DFT-r2SCAN predicts that ZnVO3(010) surface (space group No. 63) (t_film = 5.1 Å) has a γ_surf of 0.81 J/m^2. DFT-PBEsol gives HfIrAl2(010) surface (space group No. 63) (t_film = 4.8 Å) a γ_surf of 2.05 J/m^2.